DD-r2SCAN run on Ge, vacancy–fluorine defect pair (V_{Ge}–Fᵢ), lowest-energy structure taken separately for each charge (remark: the spin is unsure) finished: lowest principal value of the elastic dipole (positive if it expands the crystal) (charge -1, Fermi level at the valence band top) = -5.7 eV, middle principal value of the elastic dipole (positive if it expands the crystal) (charge -1, Fermi level at the valence band top) = -3.1 eV, highest principal value of the elastic dipole (positive if it expands the crystal) (charge -1, Fermi level at the valence band top) = 6.1 eV
rev-vdW-DF2 run on Y/θ-TaN(0001) (single adatom, clean Ta-terminated surface) (remark: the same calculation in r2SCAN+rVV10 missed its lab check on barriers) finished: hopping diffusion barrier in the easiest direction = 0.103 eV
harmonic transition-state theory on optB88-vdW//rev-vdW-DF2 run on SiCl₄(ads) → SiCl₃(ads) + Cl(ads) on Si-terminated tetragonal WSi₂(112), CO-precovered at 9.6 nm⁻², 1.24 nm² of surface per periodic cell (remark: the same calculation in rev-vdW-DF2 missed its lab check on clean surfaces' barriers; the layer has a lower arrangement that the search missed; the barrier may be too high, as the path starts above the reactants' lowest state; the surface itself rearranges; counts from the reactant's rearranged layer; the top may be too high, as its layer is in a higher form than the reactant's; the search may have missed a lower arrangement of the layer; may include a further rebuilding of the surface; the layer is metastable; the barrier may be too low, as DFT didn't follow the whole path; may be too fast, as any rise to the separated fragments isn't counted) finished: log10 of the reaction probability per collision from the gas (300 °C, if the layer doesn't block it) = -12.3
DD-r2SCAN run on rutile TiO₂ [P4₂/mnm], palladium substituting for titanium (Pd_{Ti}), net magnetization 2 μB (q = +2), 1 μB (q = +1) (remark: the same atoms are lower as another defect; depends on the cell's size) finished: mass-weighted displacement ΔQ between the charge states (+2/+1) = 3.21 amu^½ Å, largest displacement of an atom between the charge states (+2/+1) = 0.19 Å
rev-vdW-DF2//r2SCAN+rVV10 run on β-phase ZrF₄(100) with a single added ZrF₄ unit, reaction Zr(acnac)* + 3 F* → ZrF3(acnac)(g) (acnac = 4-iminopent-2-en-2-olate) at the added Zr atom (originally bonded to 6 F), simulation cell with a 1.54 nm² cross-section parallel to the surface (remark: not checked against measurements) finished: desorption energy of the etch product = 1.90 eV
r2SCAN on HSE06 geometries run on baddeleyite (ZrO₂), lanthanum substituting for zirconium (La_{Zr}), charge +2, spin 3/2, about C1 symmetry, nucleus: O with 3 Zr at 2.09 to 2.27 Å and 1 O at 2.31 Å, 8.04 Å from the atom with the most spin (remark: a lower, rearranged state exists) finished: quadrupole coupling eQVzz/h of ¹⁷O = -6.56 MHz, net spin on the atom (in its Voronoi cell) = 0.408 electrons
DD-r2SCAN run on alpha-Al₂O₃, rhenium substituting for aluminum (Re_{Al}), net magnetization 3 μB (q = +1), 2 μB (q = 0) finished: transition level above valence band (+1/0) = 5.80 eV, transition level below conduction band (+1/0) = 4.34 eV
r2SCAN molecular dynamics run on GaP [F-43m], recoiling P atom, bonded to 4 Ga, 144-atom cell at 0 K, kicked about 3° off [-1-1-1], 3° from pointing at a bonded neighbour, on a line that passes 0.1 Å from the Ga atom 2.4 Å ahead, one trajectory after a recoil of 14.3 eV finished: number of vacant Ga sites left = 1, number of vacant P sites left = 0.00, number of atoms left out of place (interstitial, shifted or on another element's site) = 1, number of atoms that took a like atom's site = 0.00, final distance of the struck atom from its site = 0.2 Å
LAK with a full core hole on r2SCAN geometries run on amorphous Ga₂O₃, O atom (of a hydroxyl; neighbours Ga at 1.83 Å (which has 4 O), Ga at 1.94 Å (4 O); H at 1.006 Å; 1.01 Å from the defect) at interstitial H (charge +1; as a hydroxyl; nearest metals Ga at 2.3 Å, Ga at 2.4 Å, Ga at 2.4 Å, Ga at 2.5 Å and Ga at 2.9 Å), 1 eV smearing, energy calibration from the experimental ZnO peak position (remark: such values missed their lab check; a learned potential made the glass) finished: onset of the O K-edge absorption (where the cross-section reaches 0.25 Mb) = 534.14 eV, centroid of the O K-edge absorption (over 528 to 548 eV) = 540.02 eV, peak energy of the O K-edge absorption (the only peak) = 539.9 eV
rev-vdW-DF2//r2SCAN+rVV10 run on F-covered monoclinic HfO₂(1̄11), 18.3 F atoms/nm², reaction Hf* + 4 F* + 3 Hhfac(g) → Hf vacancy + HfF(hfac)3(g) + 3 HF(g) at a top Hf atom (originally bonded to 6 F; already out on the surface, 6.3 Å from its lattice site), rebuilt surface, 1.31 nm² simulation cell (remark: r2SCAN+rVV10 missed its lab check on which materials etch; the surface has many rebuilt forms, and lower ones may exist; the surface is metastable, as it has a lower form) finished: overall reaction energy per atom removed = 1.76 eV
r2SCAN+rVV10 run on shorted capacitor of tetragonal (P4mm) PbTiO₃ (001) on SrO-ended SrRuO₃(001) and under Ag(001), 17 cation planes thick, ending in TiO2, cubic perovskite SrRuO3 and fcc Ag strained to fit the film, abrupt single-domain model, polarized away from the top interface, reached by spontaneous reversal from the opposite polarity, at the interface that the polarization points away from (remark: not checked against measurements; the top electrode is strained by up to 5.0%) finished: areal density of contacts from the film's O to the electrode's Ag = 13.3 per nm², shortest length of contacts from the film's O to the electrode's Ag = 2.27 Å, mean length of contacts from the film's O to the electrode's Ag = 2.27 Å, areal density of contacts from the film's Ti to the electrode's Ag = 26.6 per nm², shortest length of contacts from the film's Ti to the electrode's Ag = 3.22 Å, mean length of contacts from the film's Ti to the electrode's Ag = 3.22 Å
HSE06 run on cubic Sc₂O₃ [Ia3̄], helium interstitial (Heᵢ), at the global minimum of its migration energy profile (remark: not checked against measurements) finished: lowest principal value of the elastic dipole (positive if it expands the crystal) (charge 0) = 2.4 eV, middle principal value of the elastic dipole (positive if it expands the crystal) (charge 0) = 3.3 eV, highest principal value of the elastic dipole (positive if it expands the crystal) (charge 0) = 3.3 eV
PBEsol run on wurtzite AlN co-doped with Mg (25% of cation sites) and Ge (25% of cation sites), unstressed, one Al₂₄Mg₁₂Ge₁₂N₄₈ SQS, uniform polarity inversion across the flat-layer hexagonal state (remark: not checked against measurements) finished: switching barrier = 232.5 meV per formula unit, energy of the reversed state relative to the start, with the dopants left in place = 12.5 meV per formula unit, spontaneous polarization (half the charge switched along c) = 129.6 μC/cm²
PBE0-D3(BJ)/SMD//B3LYP-D4 run on Ge–Si bond cleavage in GeH₂(SiH₃)-SiH₃ (a cluster model of SiGe) by HF together with H₃O⁺ in aqueous solution, +3 explicit H2O, [etchant] = 1 mol/L, preassociated, dissociative (remark: this method missed its lab check) finished: Gibbs energy of the reactant complex relative to the separated reactants (25 °C) = 26.8 kJ/mol, Gibbs energy of the first transition state relative to the separated reactants (Ge-Si breaks and 2 H transfers, 25 °C) = 186.0 kJ/mol, Gibbs energy of the intermediate relative to the separated reactants (with the bond broken and nothing in its place, 25 °C) = 151.7 kJ/mol, Gibbs energy of the product complex relative to the separated reactants (25 °C) = 31.8 kJ/mol
ωB97X-D3(BJ) run on reactant complex of the gas-phase ligand exchange Ti(N(CH3)2)2Cl2 + AlH3 → TiH(N(CH3)2)2Cl + AlH2Cl, spin singlet finished: Al-Cl distance (bond that the reaction forms) = 4.22 Å, Al-Cl Mayer bond order (bond that the reaction forms) = 0.00
RPBE at r2SCAN's lattice run on CaF₂ [Fm3̄m], oxygen–oxygen defect pair (O_{F}–O_{F}), +1 charge state, mmm symmetry finished: bond length O-O (at the defect) = 1.354 Å
PBEsol run on hydroxylated monoclinic HfO2(001), with 7.6 bridging OH per nm², band of the bend of OH bonded to three Hf (the higher in wavenumber of 2 such; one mode per cell) at the reacting site before the step O-H* + O-HfCl3* → (O)2HfCl2* + HCl (earlier: HfCl4 binds at O-H and loses Cl as HCl; one surface proton had also moved), 1.1 nm² cell (remark: not checked against measurements) finished: infrared intensity (per cell, field normal to the surface) = 24 km/mol
r2SCAN run on rutile GeO2 [P42/mnm], Sb on Ge's site next to a vacancy of Ge, charge -3 (remark: such values missed their lab check) finished: initial-state O 1s binding-energy shift from the perfect crystal (mean over 2 atoms 1.4 Å from the defect's centre) = -2.21 eV, initial-state O 1s binding-energy shift from the perfect crystal (mean over 2 atoms 2.4 Å from the defect's centre) = -2.41 eV, initial-state O 1s binding-energy shift from the perfect crystal (mean over 2 atoms 2.5 Å from the defect's centre) = -0.54 eV, initial-state O 1s binding-energy shift from the perfect crystal (mean over 2 atoms 3.1 Å from the defect's centre) = -2.84 eV, initial-state Ge 2p binding-energy shift from the perfect crystal (one atom 3.1 Å from the defect's centre) = -1.08 eV, initial-state O 1s binding-energy shift from the perfect crystal (mean over 2 atoms 3.2 Å from the defect's centre) = -0.58 eV
LAK with a full core hole on r2SCAN geometries run on amorphous 2:1:2 indium-gallium-zinc oxide, O atom (neighbours Ga at 1.82 Å (which has 4 O), Zn at 2.00 Å (4 O), In at 2.16 Å (5 O), In at 2.40 Å (6 O)), defect-free quenched configuration #7, spectral broadening 1 eV, measured ZnO peak used as the energy calibration standard (remark: not checked against measurements; a learned potential made the glass) finished: peak cross-section of the O K-edge absorption (1st of 3 peaks) = 0.85 Mb, peak cross-section of the O K-edge absorption (2nd of 3 peaks) = 0.80 Mb, peak cross-section of the O K-edge absorption (3rd of 3 peaks) = 0.80 Mb
r2SCAN on HSE06 geometries run on bixbyite In₂O₃ [Ia3̄], osmium substituting for indium (Os_{In}), charge +3, spin 1, on the In site with 6 O at a mean 2.19 Å, about C2 symmetry, nucleus: O with 1 Os at 1.87 Å and 3 In at 2.34 to 2.43 Å, 1.87 Å from the atom with the most spin, mean of 2 alike (remark: in a test radical the isotropic part was over 25% off the all-electron value) finished: isotropic ¹⁷O hyperfine coupling a = -10.7 MHz, axial ¹⁷O hyperfine coupling b (A∥ = a + 2b) = 5.46 MHz
HSE06 on r2SCAN geometries run on ZnSe (F-43m) with As on 6.25% of the Se sites (1.4×10²¹ cm⁻³), periodic array of neutral dopants, at the undoped r2SCAN lattice, no spin-orbit coupling (remark: this method missed its lab check) finished: rise of the absorption edge = 0.189 eV
HSE06 run on interstitial H near the interface of HfO2/SiO2 on Si0.75Ge0.25(001) strained to Si, 1.4 Å into the amorphous SiO2 from interface 4, the lower (001) face of Si0.75Ge0.25 against SiO2, bonded to 1 Si at charge +1, bonded to 1 Si at charge -1 (remark: one site in one model; its rebonding leaves an atom further out short of a bond; this method missed its lab check) finished: vertical level above valence band of Si0.75Ge0.25 (charge 0 to -1) = 1.02 eV, relaxation energy after the vertical transition (charge 0 to -1) = 0.31 eV, mass-weighted displacement ΔQ between the charge states (0/-1) = 4.1 amu^½ Å
rev-vdW-DF2 run on bare GaN(101̄0) surface, ordered monolayer of the thiol C6H5F9S (R-SH → RS* + H*, R = 1H,1H,2H,2H-perfluorohexyl, H* on a surface anion), areal density 3.04 nm⁻², 1-molecule supercell (remark: this kind of calculation missed its lab check; such changes were mostly too negative) finished: change in work function on coating (the step in the vacuum level, with no band bending) = 0.86 eV
PBE0-D3(BJ) on r2SCAN+rVV10 geometries run on amorphous InGaZnO4, reaction Zn-O + H2 → Zn-H + H-O of one molecule with one Zn-O bond, mean over 3 typical bonds (remark: barely checked against measurements; a learned potential made the glass; probably about 0.2 eV too low, to judge by coupled cluster on molecules; the search is unsure in glasses with a metal; reducing the cations instead may be far more favourable) finished: transition-state energy (relative to the free gas and the empty glass) = 1.53 eV